DFT results

Within PET-OMat-S (machine-learned potential), a neutral In vacancy in MgSc2InN in P4/mmm (30-atom cell, from the pure elements) is found to have an E_form of 2.6 eV. Within LDA, ZrTiSe2Te2 in P2/m is found to have a frequency of the lowest Γ-point optical mode (negative values denote imaginary frequencies) of 25.31 cm^-1.